DFT results

fragmentation of adsorbed CH2NH into CH2 and NH adspecies on Al-terminated RuAl(100); harmonic transition-state theory on RPBE//rev-vdW-DF2; log10(k_f/s⁻¹) at 200 °C: -0.4; log10(k_f/s⁻¹) at 300 °C: 2.1; log10(k_f/s⁻¹) at 400 °C: 3.9; log10 of the backward rate constant in site⁻¹ s⁻¹ at 300 °C and unit coverages: 3.1; log10 of the reaction probability per gas-surface collision at 300 °C: -5.6
cyclo[C(CH)CHCHCHCH]_ad + O_ad → cyclo[C(C)CHCHCHCH]_ad + OH_ad on the (211) surface of Rh; harmonic transition-state theory on optB88-vdW//rev-vdW-DF2 (remark: the same calculation in rev-vdW-DF2 missed its lab check on barriers); 200 °C forward rate constant per site at unit coverages, log10(k/s⁻¹): 5.0; 300 °C forward rate constant per site at unit coverages, log10(k/s⁻¹): 6.4; 400 °C forward rate constant per site at unit coverages, log10(k/s⁻¹): 7.4; log10 of the backward rate constant in site⁻¹ s⁻¹ at 300 °C and unit coverages: 1.9
bond cleavage in CH3* yielding CH2* + H* on ε-TaN(10-11) terminated by N atoms; harmonic transition-state theory on RPBE//rev-vdW-DF2; log10(k_f/s⁻¹) at 200 °C: 5.5; log10(k_f/s⁻¹) at 300 °C: 6.6; log10(k_f/s⁻¹) at 400 °C: 7.4; log10 of the backward rate constant in site⁻¹ s⁻¹ at 300 °C and unit coverages: 3.1
Al(CH3)2F* dissociation to Al(CH3)2* + F* on the IrAl(110) surface exposing both Al and Ir; harmonic transition-state theory on rev-vdW-DF2 (remark: this method missed its lab check on barriers); log10(k_f/s⁻¹) at 200 °C: 0.8; log10(k_f/s⁻¹) at 300 °C: 3.0; log10(k_f/s⁻¹) at 400 °C: 4.5; log10 of the backward rate constant in site⁻¹ s⁻¹ at 300 °C and unit coverages: 10.7; log10 of the reaction probability per gas-surface collision at 300 °C: 0.0
CHCHCO + O → CCHCO + OH reaction with all species adsorbed on Ru(0001); harmonic transition-state theory on RPBE//rev-vdW-DF2; 200 °C forward rate constant per site at unit coverages, log10(k/s⁻¹): -1.9; 300 °C forward rate constant per site at unit coverages, log10(k/s⁻¹): 0.8; 400 °C forward rate constant per site at unit coverages, log10(k/s⁻¹): 2.7; log10 of the backward rate constant in site⁻¹ s⁻¹ at 300 °C and unit coverages: 4.8
HCOOH + Cl → HCOO + HCl reaction with all species adsorbed on W(110); harmonic transition-state theory on rev-vdW-DF2 (remark: this method missed its lab check on barriers; a lower path, on which other bonds change too, may exist); 200 °C forward rate constant per site at unit coverages, log10(k/s⁻¹): -0.9; 300 °C forward rate constant per site at unit coverages, log10(k/s⁻¹): 1.7; 400 °C forward rate constant per site at unit coverages, log10(k/s⁻¹): 3.5; log10 of the backward rate constant in site⁻¹ s⁻¹ at 300 °C and unit coverages: 10.4
step with initial state cyclo[CCCHCHCH]* and final state CHCHCHCC* on Mo (111); harmonic transition-state theory on optB88-vdW//rev-vdW-DF2 (remark: the same calculation in rev-vdW-DF2 missed its lab check on barriers); log10(k_f/s⁻¹) at 200 °C: 3.9; log10(k_f/s⁻¹) at 300 °C: 5.6; log10(k_f/s⁻¹) at 400 °C: 6.8; log10 of the reverse rate coefficient in s⁻¹ at 300 °C: 2.9
the reaction Hf(N(CH3)2)2(NH2)* → Hf(N(CH3)2)(NH2)* + N(CH3)2* on Hf/N-terminated HfN(100); harmonic transition-state theory on optB88-vdW//rev-vdW-DF2 (remark: the same calculation in rev-vdW-DF2 missed its lab check on barriers; the program warned about an electronic state); log10(k_f/s⁻¹) at 200 °C: 5.4; log10(k_f/s⁻¹) at 300 °C: 6.8; log10(k_f/s⁻¹) at 400 °C: 7.7; log10 of the backward rate constant in site⁻¹ s⁻¹ at 300 °C and unit coverages: 5.7
splitting of molecularly adsorbed H2 into 2 H adatoms on the Si-terminated (112) facet of tetragonal-phase MoSi2; harmonic transition-state theory on rev-vdW-DF2 (remark: this method missed its lab check on barriers); log10(k_f/s⁻¹) at 200 °C: 3.1; log10(k_f/s⁻¹) at 300 °C: 4.2; log10(k_f/s⁻¹) at 400 °C: 4.9; log10 of the backward rate constant in site⁻¹ s⁻¹ at 300 °C and unit coverages: -0.9; log10 of the reaction probability per gas-surface collision at 300 °C: -7.2
decomposition of adsorbed SiH2OC(CH3)(CHC(CH3)(O)) to adsorbed acetylacetonate and adsorbed SiH2 on the silicon-terminated (011) face of RhSi in the MnP structure (indexed with b < a < c), acac: acetylacetonate; harmonic transition-state theory on optB88-vdW//rev-vdW-DF2 (remark: the same calculation in rev-vdW-DF2 missed its lab check on barriers); log10(k_f/s⁻¹) at 200 °C: 3.1; log10(k_f/s⁻¹) at 300 °C: 5.2; log10(k_f/s⁻¹) at 400 °C: 6.7; log10 of the backward rate constant in site⁻¹ s⁻¹ at 300 °C and unit coverages: 11.9
decomposition of adsorbed SiH3SiH to adsorbed SiH3 and adsorbed SiH on Ni/Si-terminated NiSi(111); harmonic transition-state theory on r2SCAN+rVV10//rev-vdW-DF2 (remark: the same calculation in rev-vdW-DF2 missed its lab check on barriers; the surface itself rearranges); log10(k_f/s⁻¹) at 200 °C: 11.1; log10(k_f/s⁻¹) at 300 °C: 11.3; log10(k_f/s⁻¹) at 400 °C: 11.5; log10 of the backward rate constant in site⁻¹ s⁻¹ at 300 °C and unit coverages: 0.3
surface reaction Ti(CH3)F3* + H* → TiF3* + CH4* on the Al-terminated Al3Ti(110) surface; harmonic transition-state theory on RPBE//rev-vdW-DF2; 200 °C forward rate constant per site at unit coverages, log10(k/s⁻¹): 6.4; 300 °C forward rate constant per site at unit coverages, log10(k/s⁻¹): 7.7; 400 °C forward rate constant per site at unit coverages, log10(k/s⁻¹): 8.7; log10 of the backward rate constant in site⁻¹ s⁻¹ at 300 °C and unit coverages: 2.7